NbIr₃(311) surface (Pm3̄m), 7.0 Å film by hybrid DFT (HSE06) → computed band gap 0.0 eV
La₅InSc₂O₁₂ (P1) by DFT-PBEsol → computed band gap 3.4 eV
Rh2AgSn4 (R-3m), (10-11) surface, 10.9 Å film by hybrid DFT (HSE06) → computed band gap 0.0 eV
Mg8Bi (I4/mmm), (101) surface, 12.1 Å film by optB86b-vdW → computed band gap 0.0 eV
V5GaAl2 (I4/mmm), (100) surface, 9.1 Å film by HISS → computed band gap 0.0 eV
Pb2SnS2Te (P-3m1) by SCAN+rVV10 → computed band gap 0.4 eV
BiGaSe₃(110) surface (P2₁/m), 13.9 Å film by SOGGA → computed band gap 1.1 eV
NbPtSe₂Te₂, nanosheet by rSCAN → computed band gap 0.0 eV
Nb₃MoCN₂(100) surface (Immm), 6.5 Å film by hybrid DFT (HSE06) → computed band gap 0.0 eV
Fr₅AuBr₄(100) surface (I4/mmm), 10.3 Å film by DFT (r2SCAN) → computed band gap 3.0 eV
Ba₂Pt₂Al(112̄0) surface (R3̄m), 8.7 Å film by DFT-PBEsol → computed band gap 0.0 eV
NbAu (P4/mmm) by hybrid DFT (HSE06) → computed band gap 0.0 eV